| Formula | Symmetry | Theory | Theoretical E_gap [eV] |
|---|---|---|---|
| Ag3MoBr2Cl6 | C2/m, No. 12 | HSE06 | 0.06 |
| BaMg2GaSi | I4mm, No. 107 | r2SCAN | 0.00 |